* CdPbAs2 in I-42d: PBEsol E_f 0.07 eV atom⁻¹
* monoclinic MnCoFe6Pd2Ni2 in Pm, 2 + 2 superlattice: r2SCAN (remark: doubtful: it includes the strain energy of another functional's geometry) E_f 0.04 eV atom⁻¹
* Hg3ZnSeSTe2 in P3m1, 2 + 2 superlattice: MACE-MPA-0+D3(BJ) (machine-learned potential) E_f -0.22 eV atom⁻¹
* orthorhombic MoWSiGe3 in Amm2, 1 + 1 superlattice: HSE06 E_f -0.15 eV atom⁻¹
* Ag2AlGaO4 in P-6m2, 2 + 2 superlattice: HSE06 E_f -1.68 eV atom⁻¹
* HfLi2AgAuHg in Pm, 1 + 1 superlattice: PET-MAD-S 1.6 (machine-learned potential) E_f -0.18 eV atom⁻¹
* rhombohedral KEuO2 in R-3m: MACE-MPA-0 (machine-learned potential) E_f -2.39 eV atom⁻¹
* cubic MnCoPtAl in F-43m: r2SCAN (remark: doubtful: it includes the strain energy of another functional's geometry) E_f -0.74 eV atom⁻¹
* tetragonal TiWMn in I4mm: SCAN+rVV10 E_f -0.10 eV atom⁻¹
* L12 Pt3Ag: RPA@r²SCAN E_f 0.03 eV atom⁻¹
* anti-NiAs-type niobium mononitride: RPA@r²SCAN E_f -1.22 eV atom⁻¹; vs experiment: NbN (hexagonal): formation enthalpy = -56.8 kcal/mol
* hexagonal NbMoC2 in P63/mmc: PET-OMat-S (machine-learned potential) E_f -0.11 eV atom⁻¹
* HfZrC2 in P63/mmc: r2SCAN E_f -1.02 eV atom⁻¹
* orthorhombic Ir4SiGe in Pmc21, 1 + 1 superlattice: PET-OMat-S (machine-learned potential) E_f -0.28 eV atom⁻¹
* Ba3Sr3Sn2O2 in R-3m, 1 + 1 superlattice: PBEsol E_f -1.54 eV atom⁻¹
* tetragonal Co2ZrSi2 in I4/mmm: RPA@r²SCAN E_f -0.70 eV atom⁻¹
* tetragonal TiTaCu in P4/nmm: r2SCAN E_f -0.07 eV atom⁻¹
* MnFeCo in Cmme, 2 + 2 superlattice: PBEsol E_f 0.09 eV atom⁻¹
* orthorhombic Hf4Cr2ZnCd in Pmmm, 1 + 1 superlattice: PBEsol E_f -0.01 eV atom⁻¹
* cubic V6PdPt in Pm-3, 1 + 1 superlattice: rev-vdW-DF2 (remark: doubtful: it includes the strain energy of another functional's geometry) E_f -0.30 eV atom⁻¹
* Ca2PtRhSi2 in P-4m2, 1 + 1 superlattice: PBEsol E_f -0.85 eV atom⁻¹
* Ga2AsSb in R-3m: HSE06 E_f 0.00 eV atom⁻¹
* Ti2Ir2SiGe in P-6m2: LDA E_f -0.84 eV atom⁻¹
* orthorhombic MgIr2Sn2 in Pmmn: HSE06 (remark: doubtful: it includes the strain energy of another functional's geometry) E_f -0.47 eV atom⁻¹
* rhombohedral Ca2La2Zn2Al in R-3m, 2 + 2 superlattice: TM (remark: doubtful: it includes the strain energy of another functional's geometry) E_f -0.07 eV atom⁻¹
* orthorhombic FeCo3Ga2 in Cmmm: SCAN+rVV10 (remark: doubtful: it includes the strain energy of another functional's geometry) E_f -0.26 eV atom⁻¹
* tetragonal Hf2Ga in I4/mcm: MS-B86bl (remark: doubtful: it includes the strain energy of another functional's geometry) E_f -0.44 eV atom⁻¹
* orthorhombic YbNiPtAs2 in Cmme, 1 + 1 superlattice: r2SCAN (remark: doubtful) E_f -0.72 eV atom⁻¹
* tetragonal Ca2LiCdGa6 in P-4m2, 1 + 1 superlattice: HSE06 (remark: doubtful: it includes the strain energy of another functional's geometry) E_f -0.39 eV atom⁻¹
* hexagonal YGaCO in P63mc: HSE06 E_f -1.48 eV atom⁻¹
* LaScZr2P4 in P21/m, 2 + 2 superlattice: LDA (remark: doubtful: it includes the strain energy of another functional's geometry) E_f -1.46 eV atom⁻¹
* GaVO4 in I-4: MS0 (remark: doubtful: it includes the strain energy of another functional's geometry) E_f -2.25 eV atom⁻¹